Q: What does PBE0@PBE give for Ga$_{5}$As$_{4}$Sb(1 0 0) (space group Imm2) (8.1 Å film)?
A: The theoretical band gap E$_{g}$ is 2.15 eV.

Task: estimate the r2SCAN result for a freestanding sheet of CrSiTe$_{3}$ (space group R$\bar{3}$) (1 layer).
Answer: EA 4.31 eV

Q: What does LDA give for an As$_{Se}$ center (next to 3 Ta) in WTaS$_{2}$Se$_{2}$ (space group P3m1) (25% As)?
A: The density of electronic states g(E) within roughly 0.4 eV on either side of the Fermi level is 0.399 states/eV per atom.

Task: estimate the revPBE+D3(BJ) result for an As$_{i}^{0}$ center in MgNaAs (space group P4/nmm) (under -2.4% of biaxial strain in the (001) plane, 24-atom cell) (remark: doubtful).
Answer: net μ$_{spin}$ per cell 0.098 Bohr magnetons and maximum local spin moment 0.043 Bohr magnetons

Task: estimate the PBEsol result for Al$_{3}$CuTi (space group P3m1).
Answer: average volume per atom 16.3 A^3/atom

Task: estimate the PBE result for AlGa$_{2}$In$_{3}$P$_{6}$ (space group Pm).
Answer: average volume per atom 23.5 A^3/atom

Q: What does PET-MAD-S 1.6 (machine-learned potential) give for Si$_{4}$Ge$_{3}$C (space group P$\bar{4}$3m)?
A: The transverse elastic wave velocity in the polycrystal is 4.079 km s⁻¹ and the elastic Debye temperature θ$_{D}$ is 513.7 K.

Q: What does PBEsol give for BeGeAs$_{2}$ (space group R3m)?
A: The E$_{form}$ is -0.11 eV atom⁻¹.